Computed values

Crystal  Case  Functional  Remark  Result
diamond cubic Si  substitutional Au paired with a Li interstitial, charge +1, spin 3/2, about C3v symmetry, nucleus: Si with 3 Si at 2.35 to 2.38 Å, 1 Au at 2.47 Å and 1 Li at 2.77 Å, 2.47 Å from the atom with the most spin, mean of 3 alike  r²SCAN on HSE06 geometries  the ground state is unsure; the isotropic part lacks core polarization  Fermi-contact hyperfine coupling a for silicon-29 -31.4 MHz; silicon-29 dipolar hyperfine coupling constant (A∥ − A_iso)/2 -9.58 MHz
adsorbate-free Ru(0001)  Cl atom (bonded to Al, and to Ru of the surface; one of 2 alike) of intact adsorbed AlMeCl2, surface coverage 0.99 nm⁻²  PBEsol ΔSCF on r²SCAN+rVV10 geometries  its lab check passed, but had no case like this; at best metastable, as a reacted form is lower  Cl 2p3/2 core-level binding energy (CLBE, Fermi-level reference, aligned to one measured peak) 198.67 eV